Calculated properties

Al<sub>8</sub>Mn<sub>4</sub>Y (I4/mmm) by TM -> electronic density of states near the Fermi level (within about 0.4 eV) 0.641 states/eV per atom
CsSe<sub>3</sub>Te(001) surface (P2<sub>1</sub>/c), 13.1-Å-thick slab by HSE -> computed min. direct gap 1.550 eV